First-principles data

1. aqueous oxidation of the Si-Si bond of SiH2F-SiH3 (a silicon cluster model) by peracetic acid with HF, 3 further explicit waters, etchant at 1 mol/L, its parts already together, multistep oxidation: PBE0-D3(BJ)/SMD//B3LYP-D4 (remark: this method missed its lab check; the change with temperature is unreliable) log10 of the Eyring rate per bond in s⁻¹ (80 °C, 1 mol/L of preassociated etchant) 2.2
2. hydroxylated monoclinic HfO2 (-111) facet with 2.3 terminal OH and 2.3 μ-OH groups per nm², Co atom (in C2CoNO3; bonded to N and 2 C, and to O of the surface) of the adsorbed product of the step Co(CO)3(NO) → Co(CO)2(NO)* + CO, coverage 0.76 per nm²: PBEsol ΔSCF on r2SCAN+rVV10 geometries (remark: its lab check passed, but had no case like this; its calibration, in a metal, may not carry over; the product may have lower forms; less sure, as electrons probably drifted into a level that the hole pulls down; less sure for a transition metal in a compound) core-level Co 2p3/2 binding energy (from the vacuum level of the adsorbate-free surface, calibrated to one measured line) 785.70 eV
3. zinc-blende Si0.5Ge0.5, defect pair of a P atom occupying a Si lattice site and a P atom occupying a Ge lattice site, an ordered alloy, charge +1, spin 1/2, about C3v symmetry, nucleus: P with 3 Ge at 2.38 Å and 1 P at 2.68 Å, part of the defect and with the most spin: HSE06 (remark: the isotropic part lacks core polarization) principal ³¹P hyperfine value (smallest in size) 1041 MHz, principal ³¹P hyperfine value (middle in size) 1041 MHz, principal ³¹P hyperfine value (largest in size) 1323 MHz
4. the reaction (Cp)* → cyclo[CCHCHCHCH]* + H* on Al-terminated Ni2Al3(10-11): harmonic transition-state theory on optB88-vdW//rev-vdW-DF2 (remark: the same calculation in rev-vdW-DF2 missed its lab check on barriers; a much lower path may exist) log10 of the forward rate constant in s⁻¹ (200 °C) -2.4, log10 of the forward rate constant in s⁻¹ (300 °C) 0.3, log10 of the forward rate constant in s⁻¹ (400 °C) 2.3, log10 of the backward rate constant in s⁻¹ (300 °C, per site at unit coverages) -1.4